formula	symmetry	theory	remark	formation energy from the elements [eV per atom]
CaLaAg₂As₂	P3̄m1	GGA-PBEsol	-	-0.80
BaEu₅Ca₂Mg₄	I4/mmm	MACE-MPA-0 (machine-learned potential)	-	-0.03
TiSiC₂	P3m1	LDA	-	-0.09
Pb₂CdS₃	Immm	SevenNet-l3i5 (machine-learned potential)	-	-0.53
PdCuSb₂	P3̄m1	HSE06	-	-0.32
CdHg₃ZnSe₅	Imm2	LDA	doubtful: it includes the strain energy of another functional's geometry	-0.34
BaNiSe3	P63/mmc	LDA	doubtful: it includes the strain energy of another functional's geometry	-0.87
Ti₂IrSi₅	C222	GGA-PBEsol	-	-0.60
Ti₄MoPd	P4/mmm	r²SCAN	-	-0.24
Ag₂InScO₄	P3̄m1	r²SCAN	-	-1.90
CuCoP	P4/nmm	r²SCAN	-	-0.27
HgCd4STe4	R3m	LDA	doubtful: it includes the strain energy of another functional's geometry	-0.33
Y₃Ru₂Zn	P4/mmm	LDA	doubtful: it includes the strain energy of another functional's geometry	-0.33
BaSrLa₂Zn₄Si₄	C2/m	PET-OMat-S (machine-learned potential)	-	-0.53
manganese hexafluorotitanate	R3̄	r2SCAN+rVV10	-	-3.45
K₂RbSc₃Te₆	Cm	r²SCAN	-	-1.48
AgCuHgSnS₄	I4̄	SCAN+rVV10	-	-0.35
MgGaAlS₃Te	P1	r²SCAN	-	-1.08
Na2NiO2	P-3m1	RPA@r2SCAN	doubtful: it includes the strain energy of another functional's geometry	-1.07
YAgTe₂	P2/m	HSE06	doubtful: it includes the strain energy of another functional's geometry	-1.13
TaFe₂Rh	I4/mmm	r²SCAN	-	-0.16
In₂SeS	R3m	r2SCAN+rVV10	doubtful: it includes the strain energy of another functional's geometry	-0.59
SrCaAgSb	F-43m	r²SCAN	-	-0.77
Hf3MoIr2	Cmmm	LDA	doubtful: it includes the strain energy of another functional's geometry	-0.70